DFT results

SrCoO6I (P312) by BLYP → hole mass (harmonic mean over directions) 3.285 m_e, shear modulus (Hill average) 43.83 GPa, Young's modulus (Hill average) 112.1 GPa, elastic constant C11 184.6 GPa, elastic constant C12 74.55 GPa
Ga5NP4 (Imm2) by DFT (PBEsol) (remark: doubtful: the gap is so narrow that the bands may be inverted) → hole mass (harmonic mean over directions) 0.335 m_e